Computed values

When Fe2MnNi [P3m1, No. 156] is calculated with GGA-PBE (remark: doubtful), the density is 8.732 g/cm³, the mean distance to the nearest neighbour is 2.430 Å, the lattice constant a is 2.482 Å, the lattice constant c is 8.032 Å and the mean distance from the Ni site to its 12 nearest neighbours is 2.492 Å. When FeO3SSc2 [P-6m2, No. 187] is calculated with GGA-PBEsol, the density is 3.759 g/cm³, the mean distance to the nearest neighbour is 2.079 Å, the lattice constant a is 3.315 Å and the mean distance from the Fe site to its 3 nearest neighbours is 1.914 Å. We ran r²SCAN on rock-salt LiBr [Fm-3m] and found that its density is 3.550 g/cm³, its mean distance to the nearest neighbour is 2.728 Å, its lattice constant a is 5.457 Å and its mean distance from the Li site to its 6 nearest neighbours is 2.728 Å. When it is measured, the density is 3.464 g/cm³ (NaCl structure) and a = 5.501 Å (298 K). We ran r²SCAN on Mo3N4Nb [P2/m, No. 10] and found that its density is 8.888 g/cm³, its mean distance to the nearest neighbour is 2.181 Å, its lattice constant a is 4.962 Å, its lattice constant b is 2.879 Å, its lattice constant c is 5.712 Å and its β of the conventional cell is 90.11 °. We ran GGA-PBEsol on Mg4Sb2O [I4/mmm] and found that its density is 4.430 g/cm³, its mean distance to the nearest neighbour is 2.384 Å, its lattice constant a is 4.311 Å, its lattice constant c is 14.39 Å and its mean distance from the Mg site to its first shell of neighbours is 2.183 Å. We ran GGA-PBEsol on CdHgMgO3 [Cmc21, No. 36] and found that its density is 7.069 g/cm³, its mean distance to the nearest neighbour is 2.057 Å, its lattice constant a is 3.472 Å, its lattice constant b is 18.43 Å, its lattice constant c is 5.659 Å and its mean distance from the Hg site to its 4 nearest neighbours is 2.268 Å. We ran GGA-PBEsol on Hf3NSi4Zr2 [R3m, No. 160] and found that its density is 8.172 g/cm³, its mean distance to the nearest neighbour is 2.548 Å, its lattice constant a is 3.555 Å, its lattice constant c is 47.02 Å and its mean distance from the Si site to its 6 nearest neighbours is 2.644 Å. When TiGe3O8 [C2/m] is calculated with GGA-PBE, the density is 5.447 g/cm³, the mean distance to the nearest neighbour is 1.912 Å, the lattice constant a is 9.042 Å, the lattice constant b is 5.871 Å, the lattice constant c is 4.523 Å and the β of the conventional cell is 90.19 °.